With DFT (r2SCAN), we obtain for MgNb4Pt5 [P4/mmm] a spectral width of the indefinite-permittivity range of 0.00 eV and a mean interband ε″ (800–2500 nm) of 45.

With r²SCAN+rVV10, we obtain for Ba2Bi4Sb [I4/mmm] a spectral width of the indefinite-permittivity range of 0.00 eV and a mean interband ε″ (800–2500 nm) of 38.